First-principles data

AsSe₂ in C2, #5 was studied in HSE06 hybrid DFT, where its theoretical band gap equals 1.77 eV.